Computed values

Q: What does rev-vdW-DF2 give for Cu2Pt (100) [I4/mmm, No. 139] (5.5 Å film)?
A: The computed E_gap is 0.00 eV.

Task: estimate the GGA-PBE result for Ti2OS2 (11-20) [P-6m2, No. 187] (6.7 Å film).
Answer: computed E_gap 0.00 eV

Q: What does LDA give for ordered FeGe0.5Si0.5 [P-6m2, No. 187]?
A: The computed E_gap is 0.00 eV.

Q: What does HSE06@PBE give for Bi2Sb2SeTe5 [Pm]?
A: The computed E_gap is 0.45 eV.

Task: estimate the GGA-PBEsol result for the (11-20) surface of GeC [R-3m] (6.5 Å film).
Answer: computed E_gap 0.00 eV

Task: estimate the HSE result for ordered Na0.75Li0.25S [P-6m2, No. 187].
Answer: computed E_gap 2.31 eV

Task: estimate the GGA-PBE result for SnIrO4 [Cmmm, No. 65].
Answer: computed E_gap 0.00 eV

Q: What does vdW-DF2 give for ferroelectric lithium niobate?
A: The computed E_gap is 3.22 eV.
Experimentally, it has an optical gap of 3.8 eV (optical absorption).

Q: What does PBEsol+D3 give for Ga2AlIn3P3As3 (010) [Cm, No. 8] (6.1 Å film)?
A: The computed E_gap is 0.43 eV.

Q: What does HSEsol give for Al2NP [P3m1, No. 156]?
A: The computed E_gap is 0.18 eV.

Task: estimate the r²SCAN result for the (11-20) surface of In2AlP2Sb [P-3m1] (7.6 Å film).
Answer: computed E_gap 0.00 eV

Task: estimate the LDA result for romarchite (tin monoxide) (remark: doubtful: so small a gap may close between the k-points).
Answer: computed E_gap 0.03 eV
As measured, it has a band gap of 0.7 eV.